[PBE] MgCd2O3 in P3m1, trigonal, (11-20) surface, 5.2 Å film: surface formation energy = 0.80 J/m2
[PBEsol] BeZn3S3Se in R3m, rhombohedral, neutral S vacancy (next to 3 Be and 1 Zn), 32-atom cell: average outward movement of the atoms coordinating the defect site = -0.040 angstrom, maximum host-atom displacement Δr_max = 0.800 angstrom
[PBE+D3] CaCdI4 in P2/m, monoclinic, isolated sheet, 3 layers: ionization potential = 6.33 eV
[MACE-MPA-0 (machine-learned potential)] In3Al2P3As2 in R3m: G_VRH = 28.33 GPa, Young's modulus (Voigt–Reuss–Hill average) = 74.84 GPa, elastic stiffness c11 = 118.2 GPa, elastic stiffness c12 = 51.64 GPa, elastic stiffness c13 = 40.53 GPa, elastic stiffness c33 = 125.1 GPa